Calculated properties

first transition state in the aqueous cleavage of the Si-O bond of Si(OSiH3)(OH)2-OH (a cluster model of SiO2) by OH⁻, 3 further explicit waters, etchant at 1 mol/L, associative path; at this point: Si-O forms
functional: ωB97M-V/SMD//B3LYP-D4
Si-O WBO (bond to leaving group): 0.72
central Si atomic charge (IAO): 1.89 e
IAO atomic charge on the departing O atom: -0.92 e
Si-O Wiberg bond order (forming bond): 0.21

intermetallic RhAl (space group Pm-3m, No. 221), S_i migration, at 1 bar S2, assuming a dilute solution and no compound formation
functional: RPBE + harmonic transition-state theory on rescaled r2SCAN geometries and vibrations
remark: not checked against measurements; the small cell strains the interstitial, raising its energy; the small cell strains the saddle, raising its energy
log10 P (permeability in atoms/m/s, T = 100 °C): -53.9
log10 P (permeability in atoms/m/s, T = 400 °C): -22.1
log10 P (permeability in atoms/m/s, T = 800 °C): -7.3

thermal atomic layer deposition of TiSi2 on the Si-terminated (021) surface of C49-phase TiSi2 (lattice parameters a < c < b) using TiF4 followed by SiH2I2, doses: 10 Pa for 2 s then 100 Pa for 10 s, with 5 s purges
functional: a mean-field microkinetic model on rev-vdW-DF2 (worse than guessing on published processes)
remark: this model missed its lab check; some by-products' volatility is assumed; self-limited growth
net Si loading per cycle at T = 200 °C: 0.56 atoms/nm²
net Ti loading per cycle at T = 200 °C: 0.28 atoms/nm²
net Si loading per cycle at T = 300 °C: 1.2 atoms/nm²
net Ti loading per cycle at T = 300 °C: 0.61 atoms/nm²

bare Rh(111) surface, Cr atom (in C4CrO4; bonded to 4 C, and to 3 Rh of the surface) of reacted Cr(CO)6 (split into C4CrO4 (on Rh) and 2 × CO (on Rh)), θ = 1.01 nm⁻²
functional: PBEsol ΔSCF on r2SCAN+rVV10 geometries
remark: not checked against measurements; other products may be lower; less sure for a transition metal in a compound
Cr 2p3/2 BE shift from Cr with 6 bonded C neighbors in Cr(CO)6 vapor (WF of the adsorbate-free surface added): -2.52 eV